a free-standing (010) film of 6 cation layers cut from polar orthorhombic (Pca21) ZrO2, polar axis c, with 1 H2O taken up on each face per 27 Å² cell
functional: r2SCAN+rVV10
remark: not checked against measurements
mean bond length of surface oxygen with 2 cation neighbours: 1.98 angstrom
mean Bader charge qB of μ_2-O at the surface: -1.22 e
mean bond length of surface oxygen with 4 cation neighbours: 2.21 angstrom
mean Bader charge qB of μ_4-O at the surface: -1.37 e
mean cation–OH bond distance for 1-fold coordinated OH at the surface: 2.05 angstrom
avg. OH Bader charge (at the surface, bound to 1 cation): -0.67 e

a free-standing (110) film of 2 cation layers cut from tetragonal (P42/nmc) Hf0.5Zr0.5O2, indexed on a 3.6 × 3.6 × 5.2 Å cell, Hf and Zr in alternate planes, bare, held to its symmetry
functional: r2SCAN+rVV10
remark: not checked against measurements; keeps its phase only while its symmetry is held
mean bond length of surface oxygen with 2 cation neighbours: 2.09 angstrom
mean Bader charge qB of μ_2-O at the surface: -1.26 e